crystal	functional	remark	energy barrier for the surface reaction from the adsorbed initial state [eV]
(CH3)3CN(a) → CH3C(CH2)(CH3)N(a) + H(a) on the Mo(110) facet	rev-vdW-DF2	this method missed its lab check	0.86